TiO<sub>2</sub> in the amorphous state, reaction Ti-O + HCl → Ti-Cl + H-O of one molecule with one Ti-O bond, lowest among the bonds of this kind examined / rev-vdW-DF2 on r²SCAN+rVV10 geometries (remark: barely checked against measurements; a learned potential made the glass; probably about 0.2 eV too low, to judge by coupled cluster on molecules; the search is unsure in glasses with a metal; the molecule may have easier ways to react; the attacked bond doesn't fully break) / transition-state energy (relative to the free gas and the empty glass) 0.44 eV